First-principles data

Task: estimate the r²SCAN+rVV10 result for intermetallic Ca<sub>2</sub>PdAl (space group R3m).
Answer: field gradient Vzz (Pd) 3.69 ×10²¹ V/m², field gradient's asymmetry (Pd) 0.00, quadrupole coupling size (Pd) 58.9 MHz, highest NQR line (Pd) 17.7 MHz, field gradient Vzz (Al) 3.10 ×10²¹ V/m² and field gradient's asymmetry (Al) 0.00

Q: What does r²SCAN+U give for CCrNa<sub>2</sub>O<sub>7</sub>P (space group P2<sub>1</sub>/m)?
A: The field gradient Vzz (Na) is 1.00 ×10²¹ V/m², the field gradient's asymmetry (Na) is 0.66, the quadrupole coupling size (Na) is 2.52 MHz, the highest NQR line (Na) is 1.35 MHz, the field gradient Vzz (Cr) is -0.43 ×10²¹ V/m² and the field gradient's asymmetry (Cr) is 0.22.

Q: What does r²SCAN+rVV10 give for Cs2SnO12H6 (space group P-3)?
A: The field gradient Vzz (Cs) is 1.06 ×10²¹ V/m², the field gradient's asymmetry (Cs) is 0.00, the quadrupole coupling size (Cs) is 0.088 MHz, the highest NQR line (Cs) is 0.019 MHz, the field gradient Vzz (Sn) is -0.68 ×10²¹ V/m² and the field gradient's asymmetry (Sn) is 0.00.

Task: estimate the r²SCAN+rVV10 result for the cesium lanthanum neptunium selenide Cs<sub>2</sub>LaNpSe<sub>4</sub> (space group P-3m1).
Answer: field gradient Vzz (Cs) -12.7 ×10²¹ V/m², field gradient's asymmetry (Cs) 0.00, quadrupole coupling size (Cs) 1.06 MHz, highest NQR line (Cs) 0.226 MHz, field gradient Vzz (La) 3.58 ×10²¹ V/m² and field gradient's asymmetry (La) 0.00

Q: What does r²SCAN give for intermetallic AgAu<sub>2</sub>Sn<sub>8</sub> (space group C2/m)?
A: The field gradient Vzz (Ag) is -4.63 ×10²¹ V/m² and the field gradient's asymmetry (Ag) is 0.37.

Q: What does r²SCAN give for intermetallic ZrPdGa<sub>2</sub> (space group P4/mmm)?
A: The field gradient Vzz (Zr) is 1.81 ×10²¹ V/m², the field gradient's asymmetry (Zr) is 0.00, the quadrupole coupling size (Zr) is 7.71 MHz, the highest NQR line (Zr) is 2.31 MHz, the field gradient Vzz (Pd) is -0.52 ×10²¹ V/m² and the field gradient's asymmetry (Pd) is 0.00.

Task: estimate the r²SCAN result for intermetallic Co<sub>6</sub>Ni<sub>8</sub>Pt (space group R-3).
Answer: field gradient Vzz (Co) 2.63 ×10²¹ V/m², field gradient's asymmetry (Co) 0.30, quadrupole coupling size (Co) 26.7 MHz and highest NQR line (Co) 5.66 MHz

Q: What does r²SCAN+rVV10 give for Tl3BiS3 (space group P21/m)?
A: The field gradient Vzz (Bi) is -1.89 ×10²¹ V/m², the field gradient's asymmetry (Bi) is 0.76, the quadrupole coupling size (Bi) is 19.3 MHz and the highest NQR line (Bi) is 3.06 MHz.

Q: What does r²SCAN+rVV10 give for C18H14N4O2 (space group P-1)?
A: The field gradient Vzz (O) is -15.8 ×10²¹ V/m², the field gradient's asymmetry (O) is 0.13, the quadrupole coupling size (O) is 9.80 MHz and the highest NQR line (O) is 2.93 MHz.

Task: estimate the r²SCAN result for intermetallic Ti<sub>2</sub>TaAl (space group Cmcm).
Answer: field gradient Vzz (Ti) 3.10 ×10²¹ V/m², field gradient's asymmetry (Ti) 0.27, quadrupole coupling size (Ti) 18.5 MHz, highest NQR line (Ti) 3.94 MHz, field gradient Vzz (Ta) 4.81 ×10²¹ V/m² and field gradient's asymmetry (Ta) 0.97

Q: What does r²SCAN give for the barium magnesium rhodium oxide Ba<sub>2</sub>MgRhO<sub>6</sub> (space group Fm-3m)?
A: The field gradient Vzz (Ba) is 0.71 ×10²¹ V/m², the field gradient's asymmetry (Ba) is 0.00, the quadrupole coupling size (Ba) is 4.05 MHz, the highest NQR line (Ba) is 2.03 MHz, the field gradient Vzz (Mg) is 0.00 ×10²¹ V/m² and the field gradient Vzz (Rh) is -0.015 ×10²¹ V/m².

Q: What does r²SCAN give for intermetallic Nb<sub>6</sub>Mo<sub>5</sub>Co (space group Immm)?
A: The field gradient Vzz (Co) is 1.31 ×10²¹ V/m², the field gradient's asymmetry (Co) is 0.03, the quadrupole coupling size (Co) is 13.3 MHz and the highest NQR line (Co) is 2.85 MHz.

Q: What does r²SCAN+rVV10 give for C<sub>30</sub>H<sub>24</sub>CoN<sub>4</sub>O<sub>8</sub> (space group P-1)?
A: The field gradient Vzz (Co) is -13.9 ×10²¹ V/m², the field gradient's asymmetry (Co) is 0.56, the quadrupole coupling size (Co) is 141 MHz and the highest NQR line (Co) is 29.2 MHz.

Task: estimate the r²SCAN result for BrINa<sub>4</sub>O (space group I4mm).
Answer: field gradient Vzz (O) 0.21 ×10²¹ V/m², field gradient's asymmetry (O) 0.00, quadrupole coupling size (O) 0.128 MHz, highest NQR line (O) 0.038 MHz, field gradient Vzz (I) 0.64 ×10²¹ V/m² and field gradient's asymmetry (I) 0.00

Task: estimate the r²SCAN result for intermetallic Ni<sub>2</sub>Rh<sub>3</sub>Pt<sub>3</sub> (space group Pmmm).
Answer: field gradient Vzz (Ni) -1.38 ×10²¹ V/m², field gradient's asymmetry (Ni) 0.23, quadrupole coupling size (Ni) 5.40 MHz and highest NQR line (Ni) 2.73 MHz

Task: estimate the r²SCAN result for intermetallic Y<sub>3</sub>ScIn (space group Cmcm).
Answer: field gradient Vzz (Sc) -1.94 ×10²¹ V/m², field gradient's asymmetry (Sc) 0.06, quadrupole coupling size (Sc) 10.3 MHz, highest NQR line (Sc) 2.21 MHz, field gradient Vzz (In) 2.52 ×10²¹ V/m² and field gradient's asymmetry (In) 0.46

Q: What does r²SCAN give for intermetallic Y<sub>2</sub>MgCu<sub>4</sub>Ga<sub>3</sub> (space group P-4m2)?
A: The field gradient Vzz (Y) is 3.67 ×10²¹ V/m², the field gradient's asymmetry (Y) is 0.65, the field gradient Vzz (Mg) is -0.34 ×10²¹ V/m², the field gradient's asymmetry (Mg) is 0.00, the quadrupole coupling size (Mg) is 1.62 MHz and the highest NQR line (Mg) is 0.485 MHz.

Q: What does r²SCAN+U give for the potassium manganese molybdenum oxide KMnMo<sub>2</sub>O<sub>8</sub> (space group P-1)?
A: The field gradient Vzz (K) is -2.27 ×10²¹ V/m², the field gradient's asymmetry (K) is 0.33, the quadrupole coupling size (K) is 3.31 MHz, the highest NQR line (K) is 1.68 MHz, the field gradient Vzz (Mn) is -2.62 ×10²¹ V/m² and the field gradient's asymmetry (Mn) is 0.10.

Q: What does r²SCAN+rVV10 give for ordered Rb<sub>2</sub>Ge<sub>0.5</sub>Si<sub>0.5</sub>S<sub>3</sub> (space group Cm)?
A: The field gradient Vzz (Ge) is -9.41 ×10²¹ V/m², the field gradient's asymmetry (Ge) is 0.72, the quadrupole coupling size (Ge) is 44.6 MHz, the highest NQR line (Ge) is 7.11 MHz, the field gradient Vzz (Si) is -3.61 ×10²¹ V/m² and the field gradient's asymmetry (Si) is 0.80.

Task: estimate the r²SCAN result for the terbium ruthenium germanide Tb<sub>2</sub>RuGe<sub>2</sub> (space group C2/m).
Answer: field gradient Vzz (Ru) 5.01 ×10²¹ V/m², field gradient's asymmetry (Ru) 0.88, quadrupole coupling size (Ru) 55.7 MHz and highest NQR line (Ru) 15.0 MHz

Task: estimate the r²SCAN result for intermetallic Ca<sub>2</sub>In<sub>3</sub>Ga<sub>2</sub> (space group C2/m).
Answer: field gradient Vzz (Ca) 0.82 ×10²¹ V/m², field gradient's asymmetry (Ca) 0.65, quadrupole coupling size (Ca) 0.806 MHz, highest NQR line (Ca) 0.165 MHz, field gradient Vzz (Ga) 3.68 ×10²¹ V/m² and field gradient's asymmetry (Ga) 0.32

Task: estimate the r²SCAN result for Tl2Sn2Si2O7 (space group P-3m1).
Answer: field gradient Vzz (Tl) 4.26 ×10²¹ V/m², field gradient's asymmetry (Tl) 0.00, field gradient Vzz (Sn) -24.2 ×10²¹ V/m², field gradient's asymmetry (Sn) 0.00, field gradient Vzz (Si) 2.62 ×10²¹ V/m² and field gradient's asymmetry (Si) 0.00

Q: What does r²SCAN+rVV10 give for antiperovskite Ba<sub>3</sub>OSn?
A: The field gradient Vzz (Ba) is -11.9 ×10²¹ V/m², the field gradient's asymmetry (Ba) is 0.00, the quadrupole coupling size (Ba) is 67.7 MHz, the highest NQR line (Ba) is 33.8 MHz, the field gradient Vzz (Sn) is 0.00 ×10²¹ V/m² and the field gradient Vzz (O) is 0.00 ×10²¹ V/m².

Task: estimate the r²SCAN+rVV10 result for Cl<sub>6</sub>Cs<sub>2</sub>HSb (space group Cm).
Answer: field gradient Vzz (Cs) 2.87 ×10²¹ V/m², field gradient's asymmetry (Cs) 0.84, quadrupole coupling size (Cs) 0.238 MHz, highest NQR line (Cs) 0.047 MHz, field gradient Vzz (Sb) -9.97 ×10²¹ V/m² and field gradient's asymmetry (Sb) 0.58

Q: What does r²SCAN give for RuS3O9 (space group Cc)?
A: The field gradient Vzz (Ru) is -10.6 ×10²¹ V/m², the field gradient's asymmetry (Ru) is 0.26, the quadrupole coupling size (Ru) is 118 MHz and the highest NQR line (Ru) is 34.9 MHz.

Q: What does r²SCAN+U give for AsNiO<sub>4</sub>Tl (space group R-3)?
A: The field gradient Vzz (As) is -5.95 ×10²¹ V/m², the field gradient's asymmetry (As) is 0.00, the quadrupole coupling size (As) is 44.8 MHz and the highest NQR line (As) is 22.4 MHz.

Task: estimate the r²SCAN+rVV10 result for intermetallic MgGaBi<sub>2</sub> (space group P4/mmm).
Answer: field gradient Vzz (Mg) 0.18 ×10²¹ V/m², field gradient's asymmetry (Mg) 0.00, quadrupole coupling size (Mg) 0.888 MHz, highest NQR line (Mg) 0.266 MHz, field gradient Vzz (Ga) -1.61 ×10²¹ V/m² and field gradient's asymmetry (Ga) 0.00

Task: estimate the r²SCAN result for intermetallic MoMn<sub>3</sub>Ni<sub>12</sub> (space group P4/mmm).
Answer: field gradient Vzz (Mo) 2.23 ×10²¹ V/m², field gradient's asymmetry (Mo) 0.00, quadrupole coupling size (Mo) 1.19 MHz and highest NQR line (Mo) 0.356 MHz

Q: What does r²SCAN+rVV10 give for C<sub>7</sub>H<sub>7</sub>Cl<sub>2</sub>NO<sub>2</sub>S (space group P-1)?
A: The field gradient Vzz (N) is -10.5 ×10²¹ V/m², the field gradient's asymmetry (N) is 0.33, the quadrupole coupling size (N) is 5.18 MHz, the highest NQR line (N) is 4.31 MHz, the field gradient Vzz (S) is 4.59 ×10²¹ V/m² and the field gradient's asymmetry (S) is 0.37.

Task: estimate the r²SCAN+rVV10 result for the potassium copper scandium selenide KCuScSe<sub>3</sub> (space group P2<sub>1</sub>/m).
Answer: field gradient Vzz (K) -1.03 ×10²¹ V/m², field gradient's asymmetry (K) 0.22, quadrupole coupling size (K) 1.50 MHz, highest NQR line (K) 0.756 MHz, field gradient Vzz (Cu) 4.78 ×10²¹ V/m² and field gradient's asymmetry (Cu) 0.93

Task: estimate the r²SCAN result for intermetallic MnAu<sub>2</sub>Zn<sub>6</sub> (space group C2/m).
Answer: field gradient Vzz (Mn) 3.28 ×10²¹ V/m², field gradient's asymmetry (Mn) 0.05, quadrupole coupling size (Mn) 26.2 MHz and highest NQR line (Mn) 7.85 MHz

Task: estimate the r²SCAN+rVV10 result for H<sub>8</sub>N<sub>2</sub>O<sub>13</sub>P<sub>4</sub>Ti (space group P-1).
Answer: field gradient Vzz (Ti) 2.14 ×10²¹ V/m², field gradient's asymmetry (Ti) 0.96, quadrupole coupling size (Ti) 12.8 MHz and highest NQR line (Ti) 2.47 MHz